SevenNet-0+D3(BJ) (machine-learned potential) run on Ta2O5 (space group Cmmm), Nb replacing Ta (Nb(Ta)), 1-in-8 replacement finished: substitution energy = 1.23 eV
DFT-r2SCAN run on InI (space group Cmcm), (010)-oriented surface, 18.6-Å-thick slab finished: surface energy = 0.09 J/m²
DFT-PBEsol run on InGa2As3 (space group Cmc21), (010)-oriented surface, 3.5-Å-thick slab finished: calculated band gap = 1.60 eV
DFT-PBEsol run on TiTaSi4 (space group F222), (110) surface, 8.3 Å film finished: mean distance to the nearest neighbour = 2.503 Å, distance between the film's outermost nuclei = 7.237 Å, shortest distance between two atoms = 2.461 Å
DFT-PBE run on γ-Ni, (111)-oriented surface, 13.8-Å-thick slab finished: net magnetic moment = 0.62 μB per atom
DFT-PBEsol run on CoSi2, (111) film, about 12 Å thick finished: lattice constant a = 3.756 Å, mean distance to the nearest neighbour = 2.282 Å, height between the outermost atoms = 10.46 Å
DFT-PBEsol run on CrGaO3 (space group R3c), neutral missing O atom (v(O)), 40 atoms per supercell finished: calculated widest gap near the Fermi level = 0.568 eV, calculated gap between filled and empty levels = 0.568 eV
DFT-PBEsol run on Sr2Mg3InAg2 (space group I4mm) finished: volume = 25.0 Å³ per atom
DFT-PBEsol run on NaAgCo2O4 (space group C2/m), (010) surface, 5.7 Å film finished: electron affinity = 3.56 eV
MACE-MPA-0 (machine-learned potential) run on Mo3InSe3 (space group P63/m), (0001)-oriented surface, 11.2-Å-thick slab finished: surface energy = 0.74 J/m²
DFT-r2SCAN run on SrCd (space group Pm-3m) finished: lattice constant a = 4.041 Å [expt.: a = 4.011 Å (CsCl type)]
HSE06@PBE run on Ga2AlPAs2 (space group I-4m2), (100)-oriented surface, 4.0-Å-thick slab finished: calculated band gap = 2.43 eV